| crystal | case | method | remark | out-of-plane IR intensity per cell [km/mol] |
|---|---|---|---|---|
| clean Si(001)-2×1 | band of the bend of SiH bonded to three Si (2 modes per cell) at the reacting site after the step H2O(g) → OH* + H* (at the two atoms of one dimer (bare Si and bare Si)), 2.4 nm² cell | rev-vdW-DF2 | not checked against measurements; the product may have lower forms | 0.7 |
| α-cristobalite SiO2(101) with 4.9 single silanols per nm² | band of the umbrella of CH3 bonded to C (mixed with the bend of CH bonded to two C and O; 5 modes per cell) at the reacting site after the step O-SiMe3* + [AlMe2(OiPr)]2 → O-Al2Me3(OiPr)2* + SiMe4 (earlier: SiMe3(NMe2) binds at O-H and loses NMe2 as HNMe2), 1.6 nm² cell | rev-vdW-DF2 | not checked against measurements; the product may have lower forms | 18 |
| amorphous InGaZnO4 with 6.9 OH per nm² | band of the O-H stretch of OH bonded to Ga (one mode per cell) at the reacting site before the step O-H* + O-AlMe2* → (O)2AlMe* + CH4 (earlier: AlMe3 monomer binds at O-H and loses Me as CH4), 1.2 nm² cell | PBEsol | not checked against measurements; one small patch, and a learned potential made the glass | 5.7 |
| β-Si3N4(0001) functionalized with NH2 at 6.0/nm² and NH at 6.0/nm² | band of the bend of NH bonded to two Si (2 modes per cell) at the reacting site before the step N-H* + B2H6 → N-B2H5* + H2, cell area 1.5 nm² | rev-vdW-DF2 | not checked against measurements | 18 |
| hydroxylated monoclinic HfO2(-111) with terminal and bridging OH densities of 2.3 and 2.3 nm⁻² respectively | band of the twist of CH2 bonded to two C (mixed with the twist of CH2 bonded to C and Si; one mode per cell) at the reacting site after the step O-H* + Si(nPr)Cl3 → O-Si(nPr)Cl2* + HCl, cell area 1.3 nm² | r2SCAN+rVV10 | not checked against measurements; the product may have lower forms | 0.3 |
| hydroxylated (0001) surface of α-Al2O3 at a bridging OH coverage of 15.3 nm⁻² | band of the bend of OH bonded to two Al (the highest in wavenumber of 3 such; one mode per cell) at the reacting site after the step O-H* + SiPh(OMe)3 → O-SiPh(OMe)2* + MeOH, cell area 1.4 nm² | r2SCAN+rVV10 | not checked against measurements; the product may have lower forms | 0.0 |
| bare Ir(111) | band of the Ir-Si stretch of Si bonded to three C and Ir (mixed with the skeletal bend at Si bonded to three C and Ir; one mode per cell) at the reacting site after the step SiHMe3 → SiMe3* + H*, 1.0 nm² cell | rev-vdW-DF2 | not checked against measurements; the product may have lower forms | 13 |
| adsorbate-free Mo(110) | band of the antisymmetric C-H stretch of CH3 bonded to three Mo (one mode per cell) at the reacting site before the step Me* → CH2* + H* (earlier: Me is adsorbed alone), cell area 1.1 nm² | r2SCAN+rVV10 | not checked against measurements | 0.0 |
| Ru(0001), with a quarter layer of O in hcp hollows (2×2) | band of the rock of CH3 bonded to Si (mixed with the antisymmetric Si-C stretch of CH3 bonded to Si; the 3rd highest in wavenumber of 3 such; 3 modes per cell) at the reacting site after the step SiMe3(NMe2) → SiMe3* + NMe2*, 1.0 nm² cell | rev-vdW-DF2 | not checked against measurements; the product may have lower forms | 0.1 |
| GaN(10-10), with one NH2 on each top Ga and one H on each top N | band of the wag of NH2 bonded to Ga (mixed with the rock of NH2 bonded to Ga; the higher in wavenumber of 2 such; one mode per cell) at the reacting site after the step N-H* + HfCl4 → N-HfCl3* + HCl, 1.0 nm² cell | PBEsol | not checked against measurements; the product may have lower forms | 1.8 |